Within BEEF-vdW, a neutral Nb-on-Mn antisite (site 1 of 2) in orthorhombic Nb4Mn3Fe in Pmmm (cell size N_atoms = 32) is found to have a N(E) within ~0.4 eV of EF of 0.672 states/eV per atom, a spin polarisation in the vicinity of the Fermi level of 20.95 %, a total magnetic moment per cell of 1.772 μB and a maximum site-projected spin moment of 0.802 μB.
Within DFT-HSE06, the (001) surface of tetragonal SrMg4Ag2 in P42/mnm (4.6 Å thick) (remark: doubtful: it includes the strain energy of another functional's geometry) is found to have a surface energy of 0.77 J m-2.
A Br substitutional on Ga (3-fold site) in tetragonal FeGa3 in P42/mnm (site fraction 1/24) was studied in r2SCAN+rVV10 (remark: doubtful), where its total magnetic moment per cell equals 2 μB and its maximum site-projected spin moment equals 1.286 μB.
A neutral I-on-Br antisite in a sheet of Bi2O2BrI (cell size N_atoms = 24) was studied in r2SCAN+D4 (remark: doubtful), where its EA equals 4.73 eV.